DFT results

compound & symmetry & case & method & QTAIM charge of the W atom with the defect in the +2 charge state [e] & QTAIM charge of the W atom with the defect in the 0 charge state [e] & QTAIM charge of the W atom with the defect in the -1 charge state [e] \\
\hline
ordered Mg$_{0.5}$Zn$_{0.5}$Se & P-4m2 & W on the Zn site, an ordered alloy & r2SCAN+rVV10 & 1.38 & 0.89 & 0.48 \\